First-principles data

HISS run on interstitial O near the interface of amorphous ZrO2 on amorphous Al2O3, 4.9 Å into the amorphous Al2O3 from interface 1, bonded to 2 Al + 1 O at charge +2, bonded to 4 Al at charge -2 (remark: one site in one model; the same calculation in HSE06 missed its lab check) finished: defect level (+1/0) above EV of a-ZrO2 = 1.67 eV
TASK run on an O vacancy near the interface of amorphous ZrO2 on amorphous SiO2, 1.3 Å into the amorphous ZrO2 from interface 2, at a site bonded to 3 Zr (remark: one site in one model; one charge is only metastable; the glass itself may hold the carrier; the defect moves or rebonds away from this site; a nearby site is lower; a lower state of another sort isn't counted; a lower structure may be missing; the same calculation in HSE06 missed its lab check) finished: defect level (+2/+1) above EV of a-ZrO2 = 4.88 eV